First-principles data

1. Ba2NbVO6 (I4/mmm): r²SCAN+U m*$_{DOS}$ (electrons) 1.6 m0, N$_{c}$ at 300 K 5.2e+19 per cm³, ΔE to next CB (same spin) 0.67 eV, hole effective mass m$_{h}$* 6.1 m0, m*$_{DOS}$,h 11 m0, effective density of states for holes at T = 300 K 9e+20 per cm³
2. Ni$_{2}$Mn$_{3}$O$_{8}$ (C2/m): r²SCAN+U m*$_{DOS}$ (electrons) 2.7 m0, N$_{c}$ at 300 K 1.1e+20 per cm³, ΔE to next CB (same spin) 0.19 eV, opposite-spin CB edge relative to the overall CB minimum 0.43 eV, hole effective mass m$_{h}$* 2.0 m0, m*$_{DOS}$,h 2.4 m0